compound; space group; system; method; remark; result
TaNb3N4 (tantalum niobium nitride); P-6m2; -; WC; -; density of states within about 0.4 eV of the Fermi level 0.200 states/eV per atom
intermetallic TiMoAg2Al4; P4/mmm; substitutional W impurity at the Mo site, 1 out of 4; optB88-vdW; -; "density of states within about 0.4 eV of the Fermi level 0.642 states/eV per atom; spin polarisation near the Fermi level 10.60 %; net spin moment of the cell 7.374 μB; largest spin moment on one atom 0.940 μB"
Ag3As (silver arsenide); P6_3/mmc; -; r2SCAN; -; density of states within about 0.4 eV of the Fermi level 0.270 states/eV per atom
Fe2SnSi (iron tin silicide); P-6m2; -; LAK; -; "density of states within about 0.4 eV of the Fermi level 0.432 states/eV per atom; spin polarisation near the Fermi level 2.16 %; largest spin moment on one atom 2.414 μB"
B1 YSe; -; -; PBEsol; -; density of states within about 0.4 eV of the Fermi level 0.495 states/eV per atom
Ru7Rh3; P-6m2; Pt substituting for Rh (next to 12 Rh), 16.7% Pt; PBEsol; -; density of states within about 0.4 eV of the Fermi level 0.999 states/eV per atom
WNbTe3S; -; sheet; PBE; doubtful; density of states within about 0.4 eV of the Fermi level 0.541 states/eV per atom
NbTiS4 (niobium titanium sulfide); P-6m2; -; PBE+D3(BJ); -; density of states within about 0.4 eV of the Fermi level 0.548 states/eV per atom
RuIr2NiAl4; R-3m; Fe substituting for Al (next to 4 Ir, 1 Ni and 3 Ru), 25% Fe; LAK; -; "density of states within about 0.4 eV of the Fermi level 0.246 states/eV per atom; spin polarisation near the Fermi level 46.33 %; net spin moment of the cell 5.01 μB; largest spin moment on one atom 3.360 μB"
CrAs (chromium arsenide); Pnma; (010) face, 5.4 Å thick film; r2SCAN; -; "density of states within about 0.4 eV of the Fermi level 0.392 states/eV per atom; spin polarisation near the Fermi level 73.63 %; largest spin moment on one atom 3.480 μB"
intermetallic Ti2TaNbRu4; R-3m; substitutional W impurity at the Nb site, 1 out of 4; r2SCAN; -; density of states within about 0.4 eV of the Fermi level 1.071 states/eV per atom
MgZnSe2 (magnesium zinc selenide); P4/mmm; -; PBE; doubtful; density of states within about 0.4 eV of the Fermi level 0.128 states/eV per atom
WMo3N4 (tungsten molybdenum nitride); P-3m1; neutral N self-interstitial, calculated in a cell of 32 atoms; r2SCAN; -; density of states within about 0.4 eV of the Fermi level 0.364 states/eV per atom
Al3Ga5N3Sb3As2; P3m1; -; PBE+D2; -; density of states within about 0.4 eV of the Fermi level 0.203 states/eV per atom
BP; Fm-3m; -; GFN1-xTB (tight binding); -; density of states within about 0.4 eV of the Fermi level 0.329 states/eV per atom
Nb2TiCN2; P-3m1; substitutional Mn impurity at the Ti site, 1 out of 4; vdW-DF-cx; -; "density of states within about 0.4 eV of the Fermi level 0.415 states/eV per atom; spin polarisation near the Fermi level 0.29 %; net spin moment of the cell 4.144 μB; largest spin moment on one atom 3.787 μB"